Simulation summary

We ran r²SCAN on triclinic Al₉As₈N (P1, No. 1) and found that its bulk modulus is 82 GPa.
When a (101̄1) slab of AlB2-type tantalum diboride is calculated with r²SCAN (remark: on (10−11), next to B and Ta), the barrier to splitting adsorbed H2 in r2SCAN is 0.41 eV, the barrier to splitting gaseous H2 in r2SCAN is 0.061 eV, the energy of H2's fragments side by side in r2SCAN is -0.21 eV and the transition-state energy for splitting H2 in r2SCAN is 0.06 eV.
When a (201) slab of orthorhombic Al₂Fe₃Y (Cmmm, No. 65) is calculated with r²SCAN, the surface energy is 1.70 J/m2.
When interstitial H in IrN2 (P21/c) is calculated with the study of a defect in HSE06 (with r2SCAN's lattice and size correction), the defect's donor level by HSE06, below the conduction-band bottom is 0.32 eV, the defect's deepest level by HSE06, from the nearer band edge is 0.32 eV and the formation energy of interstitial H⁺ at the valence-band top, from H2 gas, by HSE06 is 1.70 eV.
When tetragonal UBa₂S₆ (P4₂/nmc, No. 137) is calculated with r²SCAN, the density is 4.92 g/cm³, the energy above competing phases is -16 meV/atom and the cohesive energy is 4.80 eV/atom.
We ran HSE on tetragonal MgAg₂SiTe₄ (I4̄, No. 82) and found that its calculated band gap is 1.75 eV.
We ran r²SCAN on monoclinic Sn₂Cd₂As₃P (C2, No. 5) and found that its net moment is 0.00 μB/atom.
When monoclinic Mn₆N (C2/m, No. 12) is calculated with r²SCAN, the net moment is 0.00 μB/atom.